DFT results

| Crystal | Space group | System | Method | Remark | Result |
|---|---|---|---|---|---|
| RhGa4 | P-421c | (001) surface, 9.7 Å film | r2SCAN meta-GGA | - | average nearest-neighbor distance ⟨dNN⟩ 2.507 Å; film thickness t from the outermost nuclear positions 8.657 Å; minimum interatomic distance 2.472 Å |
| Sc2RuZn4 | #129 | (1 0 0) face, 6.7 Å thick layer | r2SCAN meta-GGA | - | average nearest-neighbor distance ⟨dNN⟩ 2.527 Å; film thickness t from the outermost nuclear positions 6.026 Å; minimum interatomic distance 2.487 Å |
| AuAg4 | - | (001)-oriented slab, slab thickness ca. 10 Å, Miller indices {100} in the underlying cubic lattice, Li substitution at the outermost Ag positions | DFT (PBEsol) | - | average nearest-neighbor distance ⟨dNN⟩ 2.718 Å; shortest interatomic distance between a substituted site and the remainder of the film 2.685 Å |
| ScAgSn | #186 | (10-10) face, 15.8 Å thick layer | r2SCAN meta-GGA | - | average nearest-neighbor distance ⟨dNN⟩ 2.812 Å; film thickness t from the outermost nuclear positions 14.70 Å; minimum interatomic distance 2.725 Å |
| Ti3Co2Cu | #164 | (10-10) face, 10.9 Å thick layer | DFT (PBEsol) | - | average nearest-neighbor distance ⟨dNN⟩ 2.415 Å; film thickness t from the outermost nuclear positions 9.388 Å; minimum interatomic distance 2.191 Å |
| disodium acetylide | #71 | (0 1 0) face, 8.1 Å thick layer | HSE06 hybrid DFT | - | average nearest-neighbor distance ⟨dNN⟩ 1.910 Å; film thickness t from the outermost nuclear positions 6.412 Å; minimum interatomic distance 1.252 Å |
| Mg2Pd3Zn | #123 | (1 1 0) face, 8.4 Å thick layer | r2SCAN meta-GGA | - | average nearest-neighbor distance ⟨dNN⟩ 2.643 Å; film thickness t from the outermost nuclear positions 6.679 Å; minimum interatomic distance 2.562 Å |
| EuAu2Ge2 | #139 | (1 0 0) face, 4.4 Å thick layer | DFT (PBEsol) | - | average nearest-neighbor distance ⟨dNN⟩ 2.684 Å; film thickness t from the outermost nuclear positions 2.545 Å; minimum interatomic distance 2.563 Å |
| W3RuIr2 | #123 | (1 0 1) face, 8.0 Å thick layer | r2SCAN meta-GGA | - | average nearest-neighbor distance ⟨dNN⟩ 2.634 Å; film thickness t from the outermost nuclear positions 6.909 Å; minimum interatomic distance 2.533 Å |
| Sr2IrO3 | #71 | (1 0 0) face, 3.6 Å thick layer | r2SCAN meta-GGA | - | average nearest-neighbor distance ⟨dNN⟩ 2.100 Å; film thickness t from the outermost nuclear positions 2.157 Å; minimum interatomic distance 1.914 Å |
| V2CS | #166 | (11-20) face, 9.1 Å thick layer | DFT (PBEsol) | - | average nearest-neighbor distance ⟨dNN⟩ 2.100 Å; film thickness t from the outermost nuclear positions 8.084 Å; minimum interatomic distance 1.960 Å |
| V2FePt3 | #65 | (0 1 0) face, 11.3 Å thick layer | r2SCAN meta-GGA | not the ground state; doubtful: the run may have ended in a false, metastable or unconverged electronic or spin state | average nearest-neighbor distance ⟨dNN⟩ 2.684 Å; film thickness t from the outermost nuclear positions 9.861 Å; minimum interatomic distance 2.668 Å |